Computed values

monoclinic zirconia (space group P2_1/c), v_O–Nb_Zr pair, charge +2, spin 1/2, on the O site with 3 Zr at a mean 2.09 Å, about C1 symmetry, nucleus: Nb with 6 O at 1.93 to 2.24 Å, part of the defect and with the most spin by PBEsol on HSE06 geometries (remark: transition-metal guests' couplings missed their lab check; the orbital term is left out, and may be large) -> anisotropic hyperfine constant b of ⁹³Nb (A∥ = a + 2b) -75.1 MHz
an intermediate of the gas-phase ligand exchange ReCl5 + Al(CH3)3 → Re(CH3)Cl4 + Al(CH3)2Cl, triplet, with both the old and the new bonds by ωB97M-V//ωB97X-D3(BJ) (remark: not checked against measurements; strong spin-orbit coupling is left out) -> 298 K enthalpy referenced to the isolated reactants -104.4 kJ mol⁻¹